PtSr$_2$I (P2$_1$/m) | r²SCAN+SOC (remark: doubtful: it includes the strain energy of another functional's geometry) | formation energy -1.3 eV/atom
V$_2$PdTe$_6$ (C2/m) | r²SCAN+D3(BJ) | formation energy -0.4 eV/atom
Pd2TeSeO6 (Cm) | optB88-vdW | formation energy -0.8 eV/atom
In$_2$La$_3$ (Immm) | HSE06 (remark: doubtful: it includes the strain energy of another functional's geometry) | formation energy -0.5 eV/atom
InGaN2 (Pmc21) | PET-OMAD-S (machine-learned potential) | formation energy -0.3 eV/atom
Ga$_5$AlIrCa (P4mm) | SCAN+rVV10 (remark: doubtful: it includes the strain energy of another functional's geometry) | formation energy -0.4 eV/atom
TiVO4 (I41md) | TM (remark: doubtful: it includes the strain energy of another functional's geometry) | formation energy -2.8 eV/atom
BaSrIr4CuSb3 (I212121) | PET-OMat-S (machine-learned potential) | formation energy -0.4 eV/atom
HfZrSnS6 (R3) | optB88-vdW (remark: doubtful: it includes the strain energy of another functional's geometry) | formation energy -1.3 eV/atom
Pu$_2$LaB$_6$C$_3$ (R$\bar{3}$m) | PBEsol (remark: not the ground state) | formation energy -0.5 eV/atom
Ti2Pd3 (Cmcm) | HSE06 (remark: doubtful: it includes the strain energy of another functional's geometry) | formation energy -0.7 eV/atom
TaTlRa$_2$O$_6$ (Fm$\bar{3}$m) | r2SCAN | formation energy -2.6 eV/atom
BiAuOS (Cmme) | r2SCAN | formation energy -0.7 eV/atom
Rh$_4$Cr$_3$ (I4/mmm) | mBEEF (remark: doubtful: it includes the strain energy of another functional's geometry) | formation energy 0.1 eV/atom
PdTa (P4/mmm) | MACE-MPA-0 (machine-learned potential) | formation energy -0.3 eV/atom
Li2GeF6 (P42/mnm) | HSE06 | formation energy -2.9 eV/atom
Mo$_2$W$_3$Ta$_2$ (R$\bar{3}$m) | BLYP (remark: doubtful: it includes the strain energy of another functional's geometry) | formation energy -0.1 eV/atom
CdLiRbCsF$_6$ (F$\bar{4}$3m) | LDA | formation energy -2.6 eV/atom
Ba2SrSnO (P4/mmm) | MS-B86bl | formation energy -1.4 eV/atom
SnCo$_8$Ta$_3$ (R3m) | PBEsol | formation energy -0.2 eV/atom
Lu$_2$Y$_2$S$_3$O$_4$ (Amm2) | r2SCAN | formation energy -3.2 eV/atom
ordered MoS$_{0.5}$SeTe$_{0.5}$ (P$\bar{6}$m2) | r²SCAN+rVV10 (remark: doubtful: it includes the strain energy of another functional's geometry) | formation energy -0.7 eV/atom
AlRu$_3$Nb$_2$ (P4/mmm) | MS0 (remark: doubtful: it includes the strain energy of another functional's geometry) | formation energy -0.5 eV/atom
Pd$_4$RuSc$_5$ (P4/mmm) | r2SCAN | formation energy -0.9 eV/atom
ordered Cs$_{0.5}$K$_{0.375}$Rb$_{0.125}$CdSb$_{0.5}$As$_{0.5}$ (P1) | PBEsol | formation energy -0.4 eV/atom
Sc$_2$La$_2$Sb$_2$P (I4/mmm) | PBEsol | formation energy -1.1 eV/atom
NiNb$_2$ (I4/mcm) | OFR2 (remark: doubtful: it includes the strain energy of another functional's geometry) | formation energy -0.2 eV/atom
PtRh$_2$Ir (R$\bar{3}$m) | MS0 (remark: doubtful: it includes the strain energy of another functional's geometry) | formation energy 0.0 eV/atom
ordered Sb$_2$S$_{1.5}$Te$_{1.5}$ (P2/m) | rVV10 | formation energy -0.2 eV/atom
Y2Ga6As7N (Amm2) | PET-MAD-S 1.6 (machine-learned potential) | formation energy -0.5 eV/atom
ScBN$_2$ (P3m1) | LDA (remark: doubtful: it includes the strain energy of another functional's geometry) | formation energy -1.0 eV/atom
GaLa$_2$Si$_3$ (Fmmm) | PET-OMat-S (machine-learned potential) | formation energy -0.7 eV/atom